First-principles data

- HfZr₃N₄(110) surface [P4/mmm], 4.5 Å film: r²SCAN mean distance to the nearest neighbour 2.194 Å, distance between the film's outermost nuclei 2.626 Å, shortest distance between two atoms 2.109 Å